Computed values

Ta$_2$VC$_3$ in Immm was studied in PET-OMat-S (machine-learned potential) (remark: without LO-TO splitting), where its top zone-centre optical mode equals 688 cm⁻¹.

Within DFT-PBE, the (110) surface of SrHfZn2 in P4/mmm (7.4 Å film) is found to have an avg. NN distance r$_{NN}$ of 2.926 Å, a slab thickness between the outermost nuclei of 6.082 Å and a minimum interatomic distance of 2.772 Å.

Pt2Cd3InZn2 in I4mm was studied in DFT-PBE, where its DOS near E$_F$ (about ±0.4 eV) equals 0.297 states/eV per atom.

Within DFT (LDA), Bi$_\text{Si}$ (site 3 of 4) in SiO$_2$ in P1 (12.5% Bi doping) is found to have a net spin magnetic moment per cell of 1 Bohr magnetons and a highest spin moment of any atom of 0.186 Bohr magnetons.

Within AM05, wurtzite BeO(10-10) (t$_{film}$ = 4.7 Å) (remark: doubtful: it includes the strain energy of another functional's geometry) is found to have a surface energy per unit area of 1.91 J/m^2.

Within DFT-PBEsol, Ga2AlPAs2 in P3m1 is found to have a volume per atom of 21.9 Å³ per atom.

Nb$_3$B$_2$(100) in P4/mbm (t$_{film}$ = 12.4 Å) was studied in DFT-PBE, where its avg. NN distance r$_{NN}$ equals 2.179 Å, its slab thickness between the outermost nuclei equals 11.17 Å and its minimum interatomic distance equals 1.762 Å.

In$_3$Ga$_3$As$_5$P in Cm was studied in DFT (r2SCAN) (remark: doubtful: it includes the strain energy of another functional's geometry), where its alloy formation enthalpy from the R3m parent compounds InGaAs$_2$ and InGaP$_2$ equals 9.845 meV/atom.